Calculated properties

SiGe [Pmma], +3.6% uniaxial strain along [001]; rSCAN; theoretical smallest direct gap 0.898 eV
InTaO4 [Cmmm]; HSE06; theoretical smallest direct gap 3.987 eV